Computed values

frohbergite (iron ditelluride), temperature: 300, carriers: electrons, doping: 19 | AMSET, without screening, in r²SCAN with spin-orbit coupling | electron mobility at 300 K (AMSET): 54 cm²/Vs | n-type Seebeck coefficient S (10¹⁹ cm⁻³, 300 K, AMSET): -374 μV/K | maximum n-type power factor at 300 K (AMSET): 28.3 μW/(cm K²); vs measured: electron mobility = 1 cm²/(V s) (orthorhombic)
CdZnGe2O6 (R3), temperature: 300, bands: hse06, carriers: electrons, doping: 19 | AMSET (r²SCAN's bands fitted to HSE06's, with spin-orbit coupling) | electron mobility at 300 K (AMSET): 224 cm²/Vs | second-best-axis μn at 300 K computed with AMSET: 224 cm²/Vs | polar optical phonon (POP) fraction of intrinsic electron scattering at 300 K: 88 % | Fröhlich scattering rate for electrons in the pristine material at 300 K: 27.3 per ps | AMSET-calculated mobility at 300 K for an electron concentration of 10¹⁹ cm⁻³: 193 cm²/Vs | σ (AMSET, ne = 10¹⁹ cm⁻³, T = 300 K): 310 S/cm